Calculated properties

MACE-MPA-0 (machine-learned potential) run on TaSi2 (tantalum disilicide) [P6/mmm, #191] finished: structural energy difference relative to the Fddd form = 497.8 meV atom⁻¹
DFT (PBE) run on ordered Zr0.25Ti0.75Si [Pm, #6], -1.2% (100) biaxial strain finished: mean atomic volume = 15.4 Å^3/atom